crystal	space group	case	method	remark	result
Ta$_{2}$W	P4/mmm, #123	-	r²SCAN+rVV10	-	DOS within ~0.2 eV of E$_{F}$ 0.881 states/eV per atom
elemental silver	Fm$\bar{3}$m, #225	(001) face, t$_{film}$ = 8.1 Å	DFT (PBEsol)	-	DOS within ~0.2 eV of E$_{F}$ 0.266 states/eV per atom
Ta$_{2}$TiGe$_{2}$Si$_{4}$	C222, #21	(001) face, t$_{film}$ = 6.7 Å	DFT (PBE)	-	DOS within ~0.2 eV of E$_{F}$ 0.917 states/eV per atom
froodite (Bi$_{2}$Pd)	-	(010) face, t$_{film}$ = 8.5 Å	DFT (PBE)	-	DOS within ~0.2 eV of E$_{F}$ 0.489 states/eV per atom
cobalt disilicide	P$\bar{3}$m1, #164	(11$\bar{2}$0) face, t$_{film}$ = 7.0 Å	DFT (PBE)	-	DOS within ~0.2 eV of E$_{F}$ 0.750 states/eV per atom
FeB-type titanium monoboride	-	(001) face, t$_{film}$ = 6.7 Å	DFT (PBE)	-	DOS within ~0.2 eV of E$_{F}$ 0.785 states/eV per atom
hcp rhenium	-	(11$\bar{2}$0) face, t$_{film}$ = 9.6 Å	DFT (PBE)	-	DOS within ~0.2 eV of E$_{F}$ 0.744 states/eV per atom
PtNi$_{3}$	C2/c, #15	(001) face, t$_{film}$ = 3.7 Å	DFT-LDA	-	DOS within ~0.2 eV of E$_{F}$ 1.844 states/eV per atom; spin polarization P close to the Fermi level -74.34 %; max. atomic spin moment m$_{s}$ 0.804 μ_B
ordered W$_{0.5}$Mo$_{0.5}$Ge$_{0.5}$Si$_{1.5}$	P4mm, #99	(110) face, t$_{film}$ = 6.8 Å	PW91	-	DOS within ~0.2 eV of E$_{F}$ 0.658 states/eV per atom
Ni$_{2}$In$_{3}$	P$\bar{3}$m1, #164	-	DFT (PBEsol)	-	DOS within ~0.2 eV of E$_{F}$ 0.333 states/eV per atom
2H-niobium disulphide	-	2D sheet, 5-layer stack	DFT-LDA	-	DOS within ~0.2 eV of E$_{F}$ 0.863 states/eV per atom
oP10-iron tetraboride	-	-	WC	-	DOS within ~0.2 eV of E$_{F}$ 0.363 states/eV per atom
Ag2CuAl	I-4m2	-	DFT (PBEsol)	-	DOS within ~0.2 eV of E$_{F}$ 0.312 states/eV per atom; average v$_{F}$ 9.997 10⁵ m/s
α-iron	-	(001) face, t$_{film}$ = 4.2 Å	DFT (PBE)	-	DOS within ~0.2 eV of E$_{F}$ 1.166 states/eV per atom; spin polarization P close to the Fermi level -69.21 %; max. atomic spin moment m$_{s}$ 3.043 μ_B
rock-salt hafnium monocarbide	Fm$\bar{3}$m, #225	(110) face, t$_{film}$ = 8.1 Å	DFT (PBE)	-	DOS within ~0.2 eV of E$_{F}$ 0.403 states/eV per atom
WSiGe	Cmmm, #65	-	DFT (PBE)	-	DOS within ~0.2 eV of E$_{F}$ 0.168 states/eV per atom
RuCoSi$_{2}$	P2$_{1}$, #4	-	DFT (PBEsol)	-	DOS within ~0.2 eV of E$_{F}$ 0.562 states/eV per atom; spin polarization P close to the Fermi level -13.84 %; max. atomic spin moment m$_{s}$ 0.603 μ_B
cobalt	Fm$\bar{3}$m, #225	(311) face, t$_{film}$ = 10.4 Å	DFT-LDA	-	DOS within ~0.2 eV of E$_{F}$ 1.117 states/eV per atom; spin polarization P close to the Fermi level -71.38 %; max. atomic spin moment m$_{s}$ 1.839 μ_B
Sr$_{2}$FeO$_{4}$	-	(001) surface slab, approximately 12 Å thick, indexed in the ordered unit cell, with Cd on the outermost Sr sites	DFT (PBE)	-	DOS within ~0.2 eV of E$_{F}$ 0.263 states/eV per atom; spin polarization P close to the Fermi level -49.00 %; max. atomic spin moment m$_{s}$ 2.726 μ_B
TiTaCAl	R3m, #160	(11$\bar{2}$0) face, t$_{film}$ = 6.1 Å	optB88-vdW	-	DOS within ~0.2 eV of E$_{F}$ 0.709 states/eV per atom
ZrSnSe$_{4}$	C2/m, #12	2D sheet, 2-layer stack	PBE+D3(BJ)	-	DOS within ~0.2 eV of E$_{F}$ 0.227 states/eV per atom
InSb$_{3}$Te$_{6}$	Cm, #8	-	PBE+D3(BJ)	doubtful	DOS within ~0.2 eV of E$_{F}$ 0.100 states/eV per atom
PtNiGe2	Pmn21	(100) surface, 5.4 Å film	r2SCAN meta-GGA	-	DOS within ~0.2 eV of E$_{F}$ 0.523 states/eV per atom
fcc cadmium metal	-	(111) face, t$_{film}$ = 12.6 Å	DFT (PBEsol)	-	DOS within ~0.2 eV of E$_{F}$ 0.356 states/eV per atom
6R-tantalum(IV) sulfide	-	-	r²SCAN+D3(BJ)-ATM+SOC	-	DOS within ~0.2 eV of E$_{F}$ 0.514 states/eV per atom
TiN	-	(110) film, about 8 Å thick, with Zr for the outermost Ti	PBE+rVV10L	-	DOS within ~0.2 eV of E$_{F}$ 0.560 states/eV per atom
ordered W$_{0.5}$Mo$_{0.5}$N	Pmm2, #25	-	r2SCAN meta-GGA	-	DOS within ~0.2 eV of E$_{F}$ 0.516 states/eV per atom
2H-vanadium disulfide	-	2D sheet, 1L	DFT-LDA	-	DOS within ~0.2 eV of E$_{F}$ 0.635 states/eV per atom; spin polarization P close to the Fermi level -15.27 %; max. atomic spin moment m$_{s}$ 0.794 μ_B
Si2CGe	P63mc	(11-20) surface, 5.1 Å film	optB88-vdW	-	DOS within ~0.2 eV of E$_{F}$ 0.719 states/eV per atom
TiHf$_{2}$NbC$_{4}$	C2/m, #12	(010) face, t$_{film}$ = 6.4 Å	r2SCAN meta-GGA	-	DOS within ~0.2 eV of E$_{F}$ 0.372 states/eV per atom
Fe$_{2}$CoNi	Pmma, #51	(100) face, t$_{film}$ = 7.0 Å	DFT (PBEsol)	-	DOS within ~0.2 eV of E$_{F}$ 1.164 states/eV per atom; spin polarization P close to the Fermi level -60.21 %; max. atomic spin moment m$_{s}$ 2.875 μ_B
IrNiSi$_{2}$	Pmn2$_{1}$, #31	(100) face, t$_{film}$ = 3.5 Å	DFT (PBE)	-	DOS within ~0.2 eV of E$_{F}$ 0.707 states/eV per atom